| formula | space group | method | result |
|---|---|---|---|
| cubic Li3Na5O4 | P-43m, No. 215 | DFT-LDA | volume per atom 11.4 Å3/atom |
| monoclinic Cd3PbTeSSe2 | Cm, No. 8 | r2SCAN+rVV10 | computed VBM–CBM gap 1.51 eV |